Calculated properties

formula; case; method; remark; integrated IR absorption intensity per cell, polarised along the surface normal [km/mol]
otherwise H-terminated Si(110); band of the Si-H stretch of SiH bonded to three Si (2 modes per cell) at the reacting site after the step Br* + H* → HBr(g) (at two bonded surface atoms (Ge-Br and Ge-H)), computational cell 1.3 nm² in area; rev-vdW-DF2; "not checked against measurements; the product may have lower forms"; 25
β-Si3N4(0001) with 6.0 NH2 and 6.0 NH per nm²; band of the antisymmetric Si-N stretch of NH bonded to two Si (one mode per cell) at the reacting site after the step N-H* + MoF6 → N-MoF5* + HF, 1.5 nm² cell; DFT (PBEsol); "not checked against measurements; other bonds also changed, which the equation doesn't show; the product may have lower forms; less sure, as it couples to atoms that were held"; 1.7
low-cristobalite SiO2(101) (single-silanol coverage: 4.9 nm⁻²); band of the O-H stretch of weakly hydrogen-bonded OH bonded to Si (2 modes per cell) at the reacting site before the step O-SiMe3* + [AlMe2(OiPr)]2 → O-Al2Me3(OiPr)2* + SiMe4 (earlier: SiMe3(NMe2) binds at O-H and loses NMe2 as HNMe2), computational cell 1.6 nm² in area; rev-vdW-DF2; not checked against measurements; 3.0
TiN(111) terminated by a full monolayer of NH on the next-layer N sites; "band of the bend of NH bonded to three Ti (mixed with the symmetric Ti-N stretch of NH bonded to three Ti; Ti-N stretch of NH bonded to three Ti; the 2nd highest in wavenumber of 3 such; 10 modes per cell), computational cell 0.9 nm² in area"; rev-vdW-DF2; "not checked against measurements; an idealized termination; less sure, as it couples to atoms that were held"; 0.0